Computed values

With r2SCAN meta-GGA, we obtain for tungsten at the Σ5 (310)[001] symmetric tilt grain boundary in fcc iridium (substitutional at an Ir site 2.3 Å from the GB plane, one solute per 0.94 nm²) (remark: this method missed its lab check) a segregation energy from a substitutional site in bulk Ir (negative if bound) of -0.02 eV.